Simulation summary

* Ag4MoO5 in I-4, element: O: r2SCAN+U energy of a vacancy of O in a face 0.56 eV
* orthorhombic perovskite CaVO3, element: O: r2SCAN+U energy of a vacancy of O in a face 4.67 eV
* SrTe2O7 in P2/c: r2SCAN energy of a vacancy of O in a face 0.87 eV
* HfWO4 in Cmmm, element: O: r2SCAN+U energy of a vacancy of O in a face 4.85 eV
* Ba5FeMo4O20 in I41/a, element: O: r2SCAN+U energy of a vacancy of O in a face 0.48 eV
* Sc2V3O8 in P-1: r2SCAN+U energy of a vacancy of O in a face 4.78 eV
* Ba3VO5 in I4/mcm: r2SCAN+U energy of a vacancy of O in a face 4.88 eV
* BaVO2(AsO4) in P21/c: r2SCAN energy of a vacancy of O in a face 1.49 eV
* Fe11O12 in P-1: r2SCAN+U energy of a vacancy of O in a face 3.17 eV
* Fe2W2MoO12 in P21/c: r2SCAN+U energy of a vacancy of O in a face 3.60 eV
* NiIn3V4O16 in C2/m, element: O: r2SCAN+U energy of a vacancy of O in a face 1.47 eV
* Y2Mo2O7 in I41/a, element: O: r2SCAN+U energy of a vacancy of O in a face 3.66 eV